Computed values

* L12 NbRu₃ in Pm3̄m: r2SCAN, from the Fermi surface ⟨ωp⟩ 7.86 eV
* GaMg₈ in I4/mmm: DFT (r2SCAN) net magnetic moment μ 0.00 μB/atom